DFT results

We ran SCAN+rVV10 on BAl3P2As2 in Pmm2, orthorhombic and found that its electron band mass is 0.36 mₑ.
When Ca4AsPF2 in Pmm2, orthorhombic is calculated with r²SCAN+D4, the electron band mass is 0.33 mₑ.
When SrNaN in I4mm, tetragonal is calculated with TASK, the electron band mass is 0.26 mₑ.
We ran PBEsol on LaY2Cu3O6 in C2/m, monoclinic (remark: doubtful) and found that its electron band mass is 0.69 mₑ.
We ran r2SCAN on LuScAu2O6 in P2/m, monoclinic and found that its electron band mass is 3.27 mₑ.
We ran HSE06 on Hf2TeSe4S2 in C2, monoclinic and found that its electron band mass is 0.97 mₑ.
We ran PBEsol on BeZn2S2Se in P3m1, trigonal and found that its electron band mass is 0.18 mₑ.
When K3Sc3Se2STe3 in Cm, monoclinic is calculated with TM (remark: doubtful), the electron band mass is 0.63 mₑ.